Mg2TiIr5B2 (space group P4/mbm), electrons
functional: r2SCAN + spin-orbit coupling
remark: The undoped crystal's own electrons and holes change the coefficient by 10 μV/K or more up to 10²¹ per cm³ at 300 K, up to 10²¹ at 600 K and up to 10²¹ at 900 K, and the second set's often at heavier doping and lower temperature too. Those values, of which some even have their sign reversed, hang on the overlap, and on giving electrons and holes the same relaxation time. r2SCAN can close a real gap
thermopower S with 1e+18 carriers/cm³ at 300 K: 7 μV/K
thermopower S with 1e+19 carriers/cm³ at 300 K: 7 μV/K
thermopower S with 1e+20 carriers/cm³ at 300 K: 7 μV/K

monoclinic MnTiS$_{4}$ (space group P2/m, No. 10)
functional: r2SCAN + spin-orbit coupling
magnetocrystalline anisotropy energy per unit volume: 0.022 MJ/m³
magneto-crystalline anisotropy energy E$_{MCA}$: 0.015 meV per magnetic atom